Computed values

## H-covered Si(001)-2×1, reaction H* + H* → H2(g) (recombinative desorption) with one atom from each of two neighbouring top atoms that aren't dimerised (SiH-H and SiH-H), 2.36 nm² cell
transition-state theory on rev-vdW-DF2//r2SCAN+rVV10 results
remark: r2SCAN+rVV10 missed its lab check on barriers; a lower path may exist
log10 of the rate coefficient for crossing the barrier, in s⁻¹, at 400 °C: -5.5
log10 of the rate coefficient for crossing the barrier, in s⁻¹, at 600 °C: -1.2
log10 of the rate coefficient for crossing the barrier, in s⁻¹, at 800 °C: 1.6
log10 of the rate coefficient for crossing the barrier, in s⁻¹, at 1000 °C: 3.4

## (100)-oriented Si0.5Ge0.5 with a 2×1 surface whose dimer atoms each carry one H, etch step (*GeH)(*Si)2SiF + HF(g) + H2O(g) → (*Si)2SiF2 + *GeH2 + H2O(g) (HF breaking the Si-Ge dimer bond, with H2O as the proton's relay), at the Si that starts bonded to F at 1.62, Si at 2.35, Si at 2.36 and Ge at 2.46 Å, whose 2.46 Å bond breaks, 1.22 nm² cell
transition-state theory on r2SCAN+rVV10 results
remark: this method missed its lab check on barriers; one random arrangement of the alloy
base-10 logarithm of the first-order rate constant in s⁻¹ for reaction of the adsorbed reactant at 25 °C: -1.2
base-10 logarithm of the first-order rate constant in s⁻¹ for reaction of the adsorbed reactant at 250 °C: 3.9
base-10 logarithm of the first-order rate constant in s⁻¹ for reaction of the adsorbed reactant at 600 °C: 6.6

## α-cristobalite SiO2(101) at a coverage of 4.9 NH2 nm⁻², reaction N-H* + Zr(NMe2)4 → N-Zr(NMe2)3* + HNMe2 (first ligand exchange), 1.63 nm² cell
transition-state theory on HSE06-D3(BJ)//r2SCAN+rVV10 results
remark: r2SCAN+rVV10 missed its lab check on barriers; the products lie above the transition state; the surface is metastable, as it has a lower form
log₁₀ of the first-order rate constant for reaction from the adsorbed state, in s⁻¹, at 100 °C: 8.3
log₁₀ of the first-order rate constant for reaction from the adsorbed state, in s⁻¹, at 200 °C: 9.3
log₁₀ of the first-order rate constant for reaction from the adsorbed state, in s⁻¹, at 300 °C: 10.0
log₁₀ of the first-order rate constant for reaction from the adsorbed state, in s⁻¹, at 400 °C: 10.4